Calculations on the (001) surface of Rb2Cr2O7 in C2/c (NM calculation) with r2SCAN meta-GGA yield a surface energy per unit area of 0.22 J/m^2.